DFT results

crystal  symmetry  system  method  remark  result
titanium molybdenum cobalt silicide (Ti<sub>3</sub>MoCo<sub>2</sub>Si<sub>3</sub>)  Amm2, no. 38  -  BEEF-vdW  -  volume 13.7 Å³/atom
L12 Fe<sub>3</sub>Ga  Pm-3m, no. 221  point defect Mg<sub>Fe</sub>, 1 in 24  PBEsol  -  lattice constant a 3.614 Å; mean distance from the doped site to its 12 nearest neighbours 2.614 Å; change in volume per atom 1.296 %
intermetallic U<sub>4</sub>ReOsAl<sub>6</sub>  P-3m1, no. 164  -  N12  doubtful: the cells may differ in a second way, such as a distortion that only some of them made, so their differences needn't come from the stated change  magnetic moment 0.79 μB/atom
SrSnF6  R-3  Ga substituting for Sn, 1 in 4  HSE06  -  calculated widest gap near the Fermi level 6.738 eV; calculated gap between filled and empty levels 0.966 eV; net spin moment of the cell 1 μB; largest spin moment on one atom 0.159 μB
intermetallic CoPt<sub>2</sub>Ni<sub>4</sub>  -  thin (100)-oriented layer, about 8 Å thick (on the ordered crystal's own axes)  PBEsol+DMFT  -  largest lasting moment of a d shell in the paramagnet 1.664 μB; largest instantaneous moment of a d shell 1.929 μB; mass enhancement of the quasiparticles 3.622
(101)-oriented intermetallic Ta<sub>4</sub>FeZn surface  P4/mcc, no. 124  7.8 Å film  vdW-DF3-opt1  -  work function 4.53 eV
Ce2Ru2Al  Cmce  -  r2SCAN  -  density of states within about 0.2 eV of the Fermi level 1.273 states/eV per atom
intermetallic TaIr  P4/mmm, no. 123  -  PBEsol  -  elastic Debye temperature 329.8 K
intermetallic Sc<sub>3</sub>Zn<sub>8</sub>Al  R3m, no. 160  -  r2SCAN  -  lattice constant a 5.169 Å; lattice constant c 25.16 Å
gold antimonide (AuSb)  Fm-3m, no. 225  (110) surface, 6.0 Å film  HSE06  -  calculated band gap 0.00 eV
SrRuTeO6  P312  N substituting for O, 1 in 18  HSE06  -  substitution energy 3.69 eV
intermetallic TaW<sub>3</sub>  Immm, no. 71  -  LDA  -  density of states within about 0.2 eV of the Fermi level 0.377 states/eV per atom; mean Fermi velocity 7.851 10⁵ m/s